Formula	Symmetry	Case	Method	Remark	Result	expt.
hexagonal YInH6O6	P-6	-	DFT (PBE)	-	cell volume per atom 9.1 Å^3/atom	-
rhombohedral GeSi9	R3m	-2.25% biaxial strain parallel to (0001)	DFT (PBE)	-	cell volume per atom 20.0 Å^3/atom	-
orthorhombic Sb3Al3P5As	Pmm2	-	WC	-	electronic density of states near the Fermi level (within about 0.4 eV) 0.367 states/eV per atom	-
wurtzite InN	P63mc	-	PW91	-	min. optical phonon freq. at Γ (imag. as negative) 81.25 cm^-1	-
orthorhombic FeCoNi2	Pmmm	-	SevenNet-0 (machine-learned potential)	without LO-TO splitting	maximum zone-center phonon frequency (no LO-TO splitting) 270 cm^-1	-
indium monotelluride	-	2D sheet	DFT (PBEsol)	-	conduction band minimum below the vacuum level 3.87 eV	-
trigonal InAlPSb	P3m1	-	MACE-MPA-0 (machine-learned potential)	-	bulk elastic modulus 59 GPa	-
rhombohedral magnesium tin nitride	R3m	using the MgGeN2 cell parameters	PBE+D3	-	min. optical phonon freq. at Γ (imag. as negative) 50.48 cm^-1	-
In2SbBi	P4mm	at 6 GPa	r2SCAN+D3(BJ)	-	min. optical phonon freq. at Γ (imag. as negative) 48.95 cm^-1	-
tetragonal Sr2HfZrO6	P4/mmm	using the Sr2HfTiO6 cell parameters	DFT (PBEsol)	-	average nearest-neighbor distance 2.163 Å; ⟨d⟩ from the Zr site to its 6 NNs 2.005 Å	-
hexagonal WMo3S8	P-6m2	+1.5% axial strain in the [11-20] direction	PBE+D3(BJ)	-	mean transverse normal strain -0.276 %	-
SiGe7	P-43m	+2% biaxial strain in the (110) plane, other dimensions held	Tersoff (force field)	without LO-TO splitting	maximum zone-center phonon frequency (no LO-TO splitting) 396 cm^-1	-
hexagonal close-packed zinc	-	-2% axial strain in the [0001] direction	r2SCAN meta-GGA	doubtful	strain energy per atom 2.575 meV/atom	-
tetragonal Te3MoO12	P4/m	-	DFT (PBE)	-	density 5.209 g/cm³; average nearest-neighbor distance 1.916 Å; unit-cell edge length a 5.287 Å; c-axis lattice parameter 7.649 Å; ⟨d⟩ from the Te site to its 5 NNs 1.927 Å	-
tetragonal TiMoN	I41md	-	DFT (PBE)	-	enthalpy of formation -0.83 eV/atom	-
Ge2MnSe4	-	sheet	rev-vdW-DF2	-	average nearest-neighbor distance 2.532 Å; vertical height h between the lowest and highest atoms 10.63 Å; unit-cell edge length a 3.658 Å; ⟨d⟩ from the Se site to its 3 NNs 2.530 Å	-
HfZrSi2O8	I-4m2	+1.5% biaxial strain in the (001) plane	PBE0@PBE	-	calculated bandgap energy 7.73 eV	-
cubic silver(I) oxide	Pn-3m	-	r2SCAN0+D4	-	calculated minimum direct band gap 2.146 eV	band gap = 1.4 eV
monoclinic PbSiCSn	Cm	at 1 gigapascals	r2SCAN meta-GGA	-	electronic density of states near the Fermi level (within about 0.4 eV) 0.308 states/eV per atom	-
hexagonal AgCuAl2	P-6m2	-	BLYP	-	electronic density of states near the Fermi level (within about 0.2 eV) 0.253 states/eV per atom	-
tetragonal La2ScAlO6	P4/mmm	-	DFT (PBE)	-	me* 0.61 m_e	-
orthorhombic Mo2Re	Fmmm	+1% biaxial strain parallel to (001)	DFT (PBE)	-	calculated bandgap energy 0.00 eV	unstrained Mo2Re (phase not stated): band gap = 0 eV (a metal, no gap)
KLi3H8N4	I-4	-	DFT (PBEsol)	-	density 1.243 g/cm³; average nearest-neighbor distance 1.336 Å; unit-cell edge length a 5.008 Å; c-axis lattice parameter 13.21 Å; ⟨d⟩ from the K site to its 14 NNs 2.955 Å	-
BaCaMg2O4	P4/mmm	-	DFT (PBEsol)	doubtful: it includes the strain energy of another functional's geometry	enthalpy of formation -2.59 eV/atom	-